Simulation summary

Ga3Zn (Pm-3m, no. 221) was studied in SevenNet-l3i5 (machine-learned potential), where its mean atomic volume equals 18 Å³/atom.
CrWN2 (P-6m2, no. 187) (under biaxial strain of -1.5% in the (0001) plane) was studied in DFT (PBEsol), where its magnetic moment per atom equals 0.0 Bohr magnetons per atom.